Simulation summary

Q: What does GGA-PBEsol give for In2NAs in P3m1?
A: The frequency of the lowest Γ-point optical mode (negative values denote imaginary frequencies) is 23.60 1/cm.

Q: What does Stillinger-Weber (force field) give for ordered Zn0.25Cd0.75S0.25Se0.5Te0.25 in No. 8 (under uniaxial strain of +1% in the [010] direction)?
A: The frequency of the lowest Γ-point optical mode (negative values denote imaginary frequencies) is 66.69 1/cm.

Task: estimate the MACE-MPA-0 (machine-learned potential) result for ordered Cd0.75Zn0.25Te in No. 160.
Answer: frequency of the lowest Γ-point optical mode (negative values denote imaginary frequencies) 23.01 1/cm

Task: estimate the vdW-DF2 result for O1-NiO2 in P-3m1 (+0.8% uniaxial strain along [1-100]) (remark: doubtful: it relaxed to a cell whose proportions differ from the given one's by over 8%).
Answer: frequency of the lowest Γ-point optical mode (negative values denote imaginary frequencies) 450.9 1/cm

Task: estimate the r²SCAN result for CsRb2VO4 in No. 121 (at p = 2.5 GPa).
Answer: frequency of the lowest Γ-point optical mode (negative values denote imaginary frequencies) 38.44 1/cm, one-third of the trace of the high-frequency dielectric tensor 2.873, directionally averaged long-wavelength refractive index 1.695 and Δn (ne − no) 0.004

Task: estimate the MACE-MPA-0 (machine-learned potential) result for MgNi2B2 in No. 139.
Answer: frequency of the lowest Γ-point optical mode (negative values denote imaginary frequencies) 178.5 1/cm

Q: What does GGA-PBEsol give for Nb2Ti2CN3 in No. 6?
A: The frequency of the lowest Γ-point optical mode (negative values denote imaginary frequencies) is 188.7 1/cm, the electron-phonon coupling constant λ is 0.691 and the electron mean free path (EMFP) at room temperature is 2.264 nm.

Q: What does PET-OMat-S (machine-learned potential) give for ordered Sn0.875Ge0.125 in No. 8 (at p = 2 GPa)?
A: The frequency of the lowest Γ-point optical mode (negative values denote imaginary frequencies) is 26.02 1/cm.

Task: estimate the optB88-vdW result for PbSe2 in No. 140 (under uniaxial strain of +0.75% in the [100] direction).
Answer: frequency of the lowest Γ-point optical mode (negative values denote imaginary frequencies) -28.43 1/cm

Q: What does DFT-LDA give for hexagonal-diamond Ge in No. 194 (under uniaxial strain of -2% in the [1-100] direction)?
A: The frequency of the lowest Γ-point optical mode (negative values denote imaginary frequencies) is 48.50 1/cm.

Q: What does DFT-LDA give for ZnSiN2 in No. 160?
A: The frequency of the lowest Γ-point optical mode (negative values denote imaginary frequencies) is 161.8 1/cm.

Task: estimate the GGA-PBEsol result for LaNaOSe in P4/nmm.
Answer: frequency of the lowest Γ-point optical mode (negative values denote imaginary frequencies) 57.49 1/cm, one-third of the trace of the high-frequency dielectric tensor 5.527, directionally averaged long-wavelength refractive index 2.351 and Δn (ne − no) -0.113

Task: estimate the GGA-PBEsol result for CuAlBr4 in No. 82 (using the CuAlCl4 cell parameters).
Answer: frequency of the lowest Γ-point optical mode (negative values denote imaginary frequencies) 58.85 1/cm

Task: estimate the PET-OMAD-S (machine-learned potential) result for Ag2HgGeSe4 in I-42m.
Answer: frequency of the lowest Γ-point optical mode (negative values denote imaginary frequencies) 22.52 1/cm

Q: What does PET-OMat-S+D3(BJ) (machine-learned potential) give for La2SH4 in R-3m?
A: The frequency of the lowest Γ-point optical mode (negative values denote imaginary frequencies) is 82.68 1/cm.

Q: What does r²SCAN give for Al2BP3 in No. 156 (at p = 6 GPa)?
A: The frequency of the lowest Γ-point optical mode (negative values denote imaginary frequencies) is 91.35 1/cm, the Tr(κL)/3 at room temperature is 43.18 W/(m·K), the lattice contribution to the thermal conductivity normal to the c axis at room temperature is 43.88 W/(m·K), the κph ∥ c at room temperature is 41.78 W/(m·K) and the isotopically pure lattice thermal conductivity κ_pure at room temperature, averaged over x, y and z is 43.44 W/(m·K).